amorphous Al2O3 between W(110) electrodes with 6.2 more O per nm², interstitial O (1.3 Å outside the electrode's outer plane; nearest its centre are O at 0.0 Å, Al at 1.8 Å and W at 2.0 Å) in a stack
functional: PBEsol on r2SCAN geometries
remark: atoms' shifts narrowly missed their lab check; one small model of the interface; the stack has a lower, rebuilt form
defect-induced Al 2p BE shift in the initial-state approximation (one atom, 1.8 Å from the defect center): -0.13 eV
defect-induced W 4f core-level binding energy shift (initial-state approximation, single atom at 2.0 Å from the defect centre, lower-valued of 2 groups there): 0.24 eV
defect-induced initial-state W 4f binding-energy shift for one atom 2.0 Å from the defect center (higher-valued of 2 site types at that distance): 0.55 eV
defect-induced O 1s BE shift in the initial-state approximation (one atom, 2.3 Å from the defect center): -0.15 eV
defect-induced W 4f BE shift in the initial-state approximation (one atom, 2.4 Å from the defect center): 0.28 eV
defect-induced O 1s core-level binding energy shift (initial-state approximation, single atom at 2.7 Å from the defect centre, lower-valued of 2 groups there): -0.09 eV